With vdW-DF-cx, we obtain for As_V in D022 VAl3 (space group I4/mmm, #139) (sublattice concentration 1/9) a DOS near E_F (about ±0.4 eV) of 0.366 states/eV per atom.
With PBEsol, we obtain for Ca_Pd in PdAl2 (space group Fm-3m, #225) (7.69% Ca substitution) a DOS near E_F (about ±0.4 eV) of 0.351 states/eV per atom.
Calculations on neutral O_i in V2W3N5 (space group Cm, #8) (supercell size: 30 atoms) with MS0 yield a DOS near E_F (about ±0.4 eV) of 0.435 states/eV per atom.
With PBEsol, we obtain for neutral Ge_i in La3AgAl3Ge2 (space group P31m, #157) (supercell size: 27 atoms) a DOS near E_F (about ±0.4 eV) of 0.432 states/eV per atom.
Calculations on Co_Cu (site 2 of 3) in Ca2Cu4AlGe3 (space group C222, #21) (sublattice concentration 1/12) with r2SCAN yield a DOS near E_F (about ±0.4 eV) of 0.390 states/eV per atom, a spin polarization around the Fermi energy of -2.57 %, a cell spin magnetic moment of 1.476 μB and a largest atomic spin magnetic moment of 1.400 μB.
Calculations on Rh2Pt3 (space group I4/mmm, #139) with r2SCAN+SOC yield a DOS near E_F (about ±0.4 eV) of 1.467 states/eV per atom.
Calculations on a neutral Sc-on-Sr antisite (site 2 of 2) in Sr3ScIn12 (space group P4/mmm) (32-atom cell) with mTASK yield a DOS near E_F (about ±0.4 eV) of 0.444 states/eV per atom.
Calculations on Fe substituting for Mo in TiMoCoAl (space group F-43m) (1 in 8) with PBEsol yield a DOS near E_F (about ±0.4 eV) of 1.192 states/eV per atom, a spin polarization around the Fermi energy of -2.10 %, a cell spin magnetic moment of 20.89 μB and a largest atomic spin magnetic moment of 2.114 μB.